DFT results

We ran r²SCAN+rVV10 on a surface Al atom (bonded to 3 O, and to S of the adsorbate; 0.5 Å above the adsorbate-free surface's top heavy atom) beside intact adsorbed COS on clean α-Al₂O₃(0001) (areal coverage of 0.73 per square nanometer) and found that its distance from Al to its nearest bonded O neighbour is 1.70 Å, its Al-O bond length (max) is 1.90 Å and its surface–adsorbate Al–S bond length is 2.29 Å.